First-principles data

Formula & Space group & System & Functional & Result \\
\hline
NbPd7 & C2/m, #12 & spin-orbit: if heavy & r2SCAN & logarithmic average phonon frequency ω_log in r2SCAN, including any spin-orbit correction 14.3 meV; λ × mean-squared phonon energy from r2SCAN (SOC correction included, if any) 75 meV² \\
La3CoGa10 & Immm, #71 & spin-orbit: if heavy & r2SCAN & logarithmic average phonon frequency ω_log in r2SCAN, including any spin-orbit correction 13.4 meV; λ × mean-squared phonon energy from r2SCAN (SOC correction included, if any) 88 meV² \\
Ti3Ni2Zn3 & R-3m, #166 & spin-orbit: if heavy & r2SCAN & logarithmic average phonon frequency ω_log in r2SCAN, including any spin-orbit correction 14.7 meV; λ × mean-squared phonon energy from r2SCAN (SOC correction included, if any) 113 meV² \\
Ti2VC3 & P-3m1, #164 & spin-orbit: if heavy & r2SCAN & logarithmic average phonon frequency ω_log in r2SCAN, including any spin-orbit correction 38.4 meV; intrinsic London penetration depth from r²SCAN, with any correction for spin-orbit coupling 58 nm; r2SCAN superconducting coherence length in the clean limit, including any spin-orbit correction 123 nm; superconducting gap variation across the Fermi surface (r2SCAN, SOC-corrected where applicable) 62 %; λ × mean-squared phonon energy from r2SCAN (SOC correction included, if any) 1256 meV²; μ₀H_c(0 K) 36 mT \\
LaRhGa4 & Pmma, #51 & spin-orbit: if heavy & r2SCAN & logarithmic average phonon frequency ω_log in r2SCAN, including any spin-orbit correction 10.2 meV; intrinsic London penetration depth from r²SCAN, with any correction for spin-orbit coupling 93 nm; r2SCAN superconducting coherence length in the clean limit, including any spin-orbit correction 1206 nm; λ × mean-squared phonon energy from r2SCAN (SOC correction included, if any) 82 meV² \\
Y2Ge & Cmcm, #63 & spin-orbit: if heavy & r2SCAN & logarithmic average phonon frequency ω_log in r2SCAN, including any spin-orbit correction 11.9 meV; λ × mean-squared phonon energy from r2SCAN (SOC correction included, if any) 32 meV² \\
CaRhGe & P4/nmm & spin-orbit: if heavy & r2SCAN & logarithmic average phonon frequency ω_log in r2SCAN, including any spin-orbit correction 15.9 meV; λ × mean-squared phonon energy from r2SCAN (SOC correction included, if any) 98 meV² \\
La3RhSe2 & C2/m & spin-orbit: if heavy & r2SCAN & logarithmic average phonon frequency ω_log in r2SCAN, including any spin-orbit correction 8.4 meV; intrinsic London penetration depth from r²SCAN, with any correction for spin-orbit coupling 116 nm; r2SCAN superconducting coherence length in the clean limit, including any spin-orbit correction 855 nm; λ × mean-squared phonon energy from r2SCAN (SOC correction included, if any) 47 meV² \\
SrAg & Cmcm & spin-orbit: if heavy & r2SCAN & logarithmic average phonon frequency ω_log in r2SCAN, including any spin-orbit correction 8.7 meV; λ⟨ω²⟩ 23.3 meV² \\
Ti4GaAl5 & P4/m, #83 & spin-orbit: if heavy & r2SCAN & logarithmic average phonon frequency ω_log in r2SCAN, including any spin-orbit correction 25.7 meV; λ × mean-squared phonon energy from r2SCAN (SOC correction included, if any) 230 meV² \\